[DFT (r2SCAN)] magnesium dimolybdate (MgMo2O7) [P21/c], Zn at an interstitial site (Zn_{i}): single-Zn insertion potential = -0.47 V, change in cell volume induced by one extra zinc atom = -14.8 Å^3, net cell magnetic moment change ΔM for one added Zn atom = 0.00 μ_B
[DFT (r2SCAN)] BaCu4Ge2 [R-3m]: elongation of the equilibrium morphology = 1.06, flatness of the Wulff polyhedron = 1, fraction of the Wulff shape covered by the predominant {hkl} family = 37 %, weighted surface energy γ̄ (Wulff shape) = 0.918 J m-2, E_form (5 nm NP) = -0.093 eV atom⁻¹, sphericity of the Wulff shape = 0.96
[hybrid DFT (HSE06)] pyroxene-type BiGaO3: computed smallest direct gap = 3.15 eV, computed SOC-corrected band gap = 2.88 eV
[DFT (r2SCAN)] NaCl-type strontium oxide: self-trapping energy E_ST of a hole = 0.35 eV, position of the hole polaron level relative to the valence band edge = 1.33 eV
[DFT (r2SCAN)] V6CoNi [Pm-3], (110)-oriented surface, NM calculation: specific surface energy = 3.4 J m-2
[DFT (r2SCAN)] La2Fe2Co15 [R-3m]: calculated density = 8.37 g/cm3, decomposition energy ΔE_d (compound minus competing phases) = 54 meV atom⁻¹, E_coh = 4.65 eV atom⁻¹, total DOS at the Fermi energy = 0.73 per eV per atom
[DFT (r2SCAN)] ordered Ag2Te0.5Se2.5 [I4/m]: calculated density = 7.24 g/cm3, decomposition energy ΔE_d (compound minus competing phases) = 16 meV atom⁻¹, E_coh = 2.72 eV atom⁻¹, total DOS at the Fermi energy = 0.45 per eV per atom
[r2SCAN+rVV10] In15MoSe16S8 [Cm] (remark: the magnetic order is undecided): magnetization M = 0.1 Bohr magnetons per atom
[DFT (r2SCAN)] scheelite-type barium tungstate: bulk modulus B = 63 GPa; vs experiment: bulk modulus = 57 GPa
[DFT (r2SCAN)] CuGeAsTe [Pca21], neutral Te vacancy (V_{Te}), Te-rich chemical potentials: ΔE_f = 1.6 eV
[r2SCAN+rVV10] C2O3F2 [P212121]: position of the hole polaron level relative to the valence band edge = 2.77 eV, self-trapping energy E_ST of a hole = 1.158 eV
[hybrid DFT (HSE06)] VCu3Si8P12 [P1]: computed bandgap energy = 0.5 eV
[DFT (r2SCAN)] barium thiosilicate (Ba2SiS4) [Pnma]: electron DOS mass = 1.38 m0, hole density-of-states effective mass = 3.93 m0, minimum CB to CB+1 separation ΔE_min around the CBM = 0.02 eV, effective electron mass m_n* in the direction of lowest mass = 0.41 m0, m*_e along the heaviest axis = 3.02 m0, splitting between the spin-up and spin-down conduction band minima = 0.00 eV
[r2SCANh] tristrontium tungstate (Sr3WO6) [P21/c], NM calculation: mean atomic volume = 14 Å^3/atom
[r2SCAN+rVV10] copper(I) dicyanamide (CuC2N3) [Cmcm], (100)-oriented surface: specific surface energy = 0.2 J m-2
[G0W0@r2SCAN (with r2SCAN's spin-orbit coupling added)] Bi2(SeO3)2(SeO4) [C2/c]: computed minimum direct band gap (G0W0+SOC) = 5.33 eV, computed difference between the direct and fundamental band gaps (G0W0+SOC) = 0.05 eV
[DFT (r2SCAN)] W2Si [I4/mcm]: calculated density = 15.22 g/cm3, decomposition energy ΔE_d (compound minus competing phases) = 22 meV atom⁻¹, E_coh = 7.01 eV atom⁻¹, total DOS at the Fermi energy = 0.54 per eV per atom
[DFT (r2SCAN)] HfZr5N3 [Cmmm], Ne at an interstitial site (Ne_{i}): binding energy of a single interstitial Ne atom = -4.79 eV, change in cell volume induced by one extra neon atom = 6.2 Å^3, net cell magnetic moment change ΔM for one added Ne atom = 0.00 μ_B
[a hydrogen-like model (on r2SCAN+rVV10's band mass)] ordered Mg0.25Hg0.75Te [P-43m], Kr substituting for Te (Kr_{Te}) (remark: a hydrogen-like estimate): DD-RSH-CAM donor transition level below the conduction band minimum = 0.00 eV, distance of the deepest charge transition level from the closer band edge, calculated with DD-RSH-CAM = 0.01 eV
[DFT (r2SCAN)] FeGa3 [P42/mnm]: shear elastic modulus = 75 GPa, E-modulus = 186 GPa
[DFT (r2SCAN)] Tb2HfAl9 [P4/mmm], (113) surface: work function = 4.1 eV
[DFT (r2SCAN)] Y6Bi17NiO36 [P1]: ΔH_f = -1.8 eV atom⁻¹
[r2SCAN+rVV10] magnesium polonide (MgPo) [F-43m]: CB to CB+1 separation ΔE at the CBM k-point = 3.92 eV, minimum VB1–VB2 splitting over states near the VBM = 0.00 eV, hole effective mass in the lightest direction = 0.83 m0, effective hole mass m_h* along the direction of largest mass = 0.83 m0, energy separation between the VBM and the opposite-spin valence band edge = 0.00 eV, energy separation to the next band at the valence band maximum = 0.00 eV
[DFT (r2SCAN)] Co5Ni4 [I4/mmm], (211) surface: specific surface energy = 2.6 J m-2
[hybrid DFT (HSE06)] GeSeS [P21/c]: computed smallest direct gap = 3.07 eV, computed SOC-corrected band gap = 2.83 eV
[DFT (r2SCAN)] Pd2ZrGa [Fm-3m], (110)-oriented surface: work function = 4.0 eV
[hybrid DFT (HSE06)] MgGa2SiN4 [Pmn21]: computed smallest direct gap = 4.54 eV, computed SOC-corrected band gap = 4.46 eV, calculated density = 4.69 g/cm3, decomposition energy ΔE_d (compound minus competing phases) = 5 meV atom⁻¹
[r2SCAN+rVV10] Zr4CN3 [R-3m], (01-18)-oriented surface: work function = 2.5 eV
[hybrid DFT (HSE06)] Al2GeTe [I-42d]: computed smallest direct gap = 1.61 eV, computed SOC-corrected band gap = 1.44 eV
[DFT (r2SCAN)] β-LiAsSe2: ΔH_f = -0.6 eV atom⁻¹
[hybrid DFT (HSE06)] Ga3SiCN3 [Pmn21]: computed smallest direct gap = 3.51 eV
[DFT (r2SCAN)] Ti6Ni7Al16 [Fm-3m], (111) surface: ΔE_H* (r2SCAN) = -1.52 eV